Calculated properties

DFT-HSE06 run on Mg4ZnCdO6 (space group Pm) finished: formation energy = -2.26 eV per atom